Simulation summary

La4MnOS6 (P63mc), N substituting for O, 1 in 4 | r2SCAN+rVV10 (remark: not the ground state) | net spin moment of the cell 19 μB | largest spin moment on one atom 4.357 μB
ZrSn$_{3}$S$_{8}$ (P$\bar{3}$m1, #164), $\mathrm{P_{S}}$ defect (site 4 of 4), 1 of 24 replaced | TASK | net spin moment of the cell 1 μB | largest spin moment on one atom 0.294 μB
Li6PO5Br (F-43m), neutral P vacancy, 52-atom cell | PBEsol+D3(BJ) | net spin moment of the cell 5 μB | largest spin moment on one atom 1.132 μB
SbTeCl, $\mathrm{Te_{Cl}}^{×}$ defect in a sheet, 36-atom simulation cell | LDA (remark: doubtful: the moment doesn't fit the electron count, so bands are partly filled on this k-mesh) | net spin moment of the cell 0.871 μB | largest spin moment on one atom 0.304 μB
Ni (Fm-3m), As substituting for Ni, 1 in 27 | PBEsol (remark: doubtful) | net spin moment of the cell 14.37 μB
layered LiNbO$_{2}$, $\mathrm{Co_{Nb}}$ defect, 12.5% Co-doped | PBEsol+SOC (remark: doubtful: the moment doesn't fit the electron count, so bands are partly filled on this k-mesh) | net spin moment of the cell 3.597 μB | largest spin moment on one atom 2.234 μB | largest orbital moment on one atom, in size 0.166 μB
Mn2Cr3GaS8 (R-3m), neutral Cr-on-Mn antisite, 28-atom cell | HSE06 | net spin moment of the cell 1 μB | largest spin moment on one atom 4.347 μB
GaAl4N5 (Cm), neutral F interstitial, 50-atom cell | PBEsol (remark: doubtful) | net spin moment of the cell 0.205 μB | largest spin moment on one atom 0.021 μB